Computed values

At the HSE06 level, fcc Ca (space group Fm-3m) (remark: not checked against measurements) shows a Fermi surface area (both spin channels included) of 23.7 Å⁻², an average Fermi velocity of 7.00 ×10⁵ m/s and a density of states at the Fermi level of 1.00 states/(eV atom).

At the PBEsol + a Boltzmann size-effect model level, Li2PdGa (space group F-43m, no. 216) (Fuchs–Sondheimer p = 0, no grain-boundary scattering, averaged over orientations) (remark: not checked against measurements; its bulk resistivity comes from a calculation that missed its lab check) shows a square-wire resistivity at 295 K and 5 nm linewidth of 23.9 μΩ·cm, a square-wire resistivity at 295 K and 10 nm linewidth of 16.0 μΩ·cm, a square-wire resistivity at 295 K and 20 nm linewidth of 12.0 μΩ·cm and a square-wire resistivity at 295 K and 50 nm linewidth of 9.64 μΩ·cm.

According to r²SCAN+rVV10//rev-vdW-DF2, HN(CH3)2 adsorbate on the aluminum-terminated (001) face of θ-CuAl2 (remark: the same calculation in rev-vdW-DF2 missed its lab check on binding energies) has a Gibbs adsorption energy within the harmonic approximation at 200 °C and 10 Pa of -0.02 eV, a Gibbs adsorption energy within the harmonic approximation at 300 °C and 10 Pa of 0.23 eV and a Gibbs adsorption energy within the harmonic approximation at 400 °C and 10 Pa of 0.48 eV.

According to PBEsol, a vacant nitrogen site adjacent to a fluorine-for-nitrogen substitution (Va_N–F_N) in GaN (at the energy minimum of the migration path) (remark: the pair may not be bound; a rival form or path lies close; not checked against measurements) has a lowest principal value of the elastic dipole tensor for q = +3, EF = E_VBM (positive = expansive) of 5.0 eV, a middle eigenvalue of the elastic dipole tensor, charge state +3, EF at the valence band maximum (positive for lattice expansion) of 9.6 eV and a highest principal component of the elastic dipole tensor, P_max (charge state +3, Fermi level at the valence band maximum, positive for expansion of the host) of 12.2 eV.

At the PBEsol level, the solute Mo on the (0001) surface of Ru (space group P63/mmc) (unreconstructed, with the B step (close-packed, with a triangular microfacet), on the vicinal (01-19) surface with terraces 10.5 Å wide on average, between A and B steps in turn, one Mo per 8.1 Å of step, with Mo in place of a step-edge Ru atom) shows a height relative to the unrelaxed step edge of -0.12 Å, a lateral distance from the unrelaxed step edge (positive towards the lower terrace) of -0.07 Å and a shortest Mo-Ru interatomic distance of 2.49 Å.

At the r²SCAN molecular dynamics level, the recoil ejection of Cl from the surface of hydroxylated monoclinic HfO2(-111), with 2.3 terminal OH and 2.3 bridging OH per nm², then modified (OH replaced by Cl: 3.1 per nm²) (Cl sitting 0.28 Å below the top atom, 2-fold coordinated to substrate Hf, one run after a 6.889 eV kick straight out along the normal, lateral cell area 1.31 nm², 0 K) (remark: the fragment may still share charge with the slab where its flight was stopped) shows a potential energy gained by the system at time 8.75 fs of 0.71 eV, a potential energy gained by the system at time 17.75 fs of 1.80 eV, a potential energy gained by the system at time 28.25 fs of 2.80 eV, a potential energy gained by the system at time 38.75 fs of 3.49 eV, a potential energy gained by the system at time 52.25 fs of 4.07 eV and a potential energy gained by the system at time 65.75 fs of 4.45 eV.

At the r²SCAN molecular dynamics level, the recoil ejection of GeH2 from the surface of (2×1)-reconstructed Si0.5Ge0.5(100) surface with one H bonded to each dimer atom and 0.8 HCl per nm² added afterward (kick along the outward normal to the group GeH2 as a whole, which has 1 Ge-Si and 1 Ge-Ge bonds to the surface and whose Ge lies 1.76 Å below the highest atom, 1.22 nm² cell at 0 K, one trajectory after a recoil of 5.417 eV) shows a potential energy gained by the system at time 13.99 fs of 0.73 eV, a potential energy gained by the system at time 31.59 fs of 2.15 eV, a potential energy gained by the system at time 51.39 fs of 3.38 eV, a potential energy gained by the system at time 82.85 fs of 4.14 eV and a potential energy gained by the system at time 142.75 fs of 4.52 eV.

At the r²SCAN+rVV10//rev-vdW-DF2 level, the decomposition of adsorbed MoO2Cl2 to adsorbed MoOCl2 and adsorbed O on silicon-terminated tetragonal MoSi2(112) with 12.1 preadsorbed oxygen atoms per square nanometer (lateral cell area: 1.24 nm²) (remark: this method puts whole depositions too far uphill; the surface itself rearranges; an adsorbed state may be short-lived; it may split as it lands; the layer rearranges into a higher form than its reference, and a lower one may exist; the layer has a lower arrangement that the search missed; may include a further rebuilding of the surface) shows an energy of reaction with all species adsorbed separately of 0.24 eV.

According to PBE0-D3(BJ)//ωB97X-D3(BJ), the reaction CoCl(CO)2(g) → CoCl(CO)(g) + CO(g) (remark: not checked against measurements) has an energy required to break the bond at T = 0 K of 0.99 eV.

According to transition-state theory on HSE06-D3(BJ)//r²SCAN+rVV10 with a CCSD(T) cluster correction, the reaction O-H* + InMe3 → O-InMe2* + CH4 (first ligand exchange) on dimerized silicon (100)-(2×1) whose dimers each carry one hydrogen atom and one OH group, the latter always on the same side of the row (lateral cell size 1.18 nm²) (remark: r2SCAN+rVV10 missed its lab check on barriers) has a common logarithm of the rate coefficient in s⁻¹ for reaction from the adsorbed state at T = 300 °C of 7.9 and a common logarithm of the rate coefficient in s⁻¹ for reaction from the adsorbed state at T = 400 °C of 8.8.

According to r²SCAN on r²SCAN+rVV10 geometries, a Si atom (bonded to 2 N and 2 C) of intact adsorbed SiMe2(NMe2)2 on pristine copper (111) substrate (at a coverage of 1.14/nm²) has a ground-state QTAIM charge of Si of 2.91 e.

According to r²SCAN+rVV10 on rev-vdW-DF2 geometries, isolated Na atom on a suspended pristine 1H-NbS2 monolayer (remark: this method missed its lab check; noisy, as this method makes the sheet falsely magnetic) has an E_ads at the most favorable site, referenced to the isolated atom, positive for binding of 3.23 eV and a transition-state energy relative to the isolated atom, for passage through the sheet of 2.91 eV.

According to RPBE on rescaled rev-vdW-DF2 geometries, outward oxygen transport at the (110)-oriented niobium surface (1.6 O nm⁻², initial state: lowest-energy site 2.15–4.3 Å deep, final state: lowest-energy site ≤ 2.15 Å deep) has an overall activation barrier Ea (not ZPE-corrected) of 1.38 eV.

At the LDA level, wurtzite GaN alloyed with La at 16.7% of the cation sites ((0001) film, εxx = εyy = -1%, single SQS cell (Ga40La8N48)) (remark: not checked against measurements) shows a c-axis longitudinal acoustic velocity with piezoelectric stiffening of 6.85 km/s.

According to r²SCAN-D4//ωB97X-D3(BJ), the gas-phase DEA reaction SiFI3 + e⁻ → SiI3 + F⁻ (remark: not checked against measurements) has an Eth (thermochemical, 0 K) of 2.69 eV.

At the r2SCAN level, a-InGaZnO4 with interstitial O (where the defect of charge 0 is a peroxide species, first O coordinated to Ga at 1.88 Å and Zn at 1.98 Å, second to Zn at 2.02 Å and In at 2.45 Å) (remark: a learned potential made the glass; not checked against measurements, and a related check on crystals missed; a single hole may be bound too weakly; one site in one model; includes a lasting rearrangement of the glass) shows a (0/-1) defect level below the bottom of the conduction band of 0.80 eV, a (-1/-2) defect level below the bottom of the conduction band of 1.15 eV, an acceptor ionization energy (0/-1) of 0.65 eV and a (-1/-2) defect level above the top of the valence band of 0.30 eV.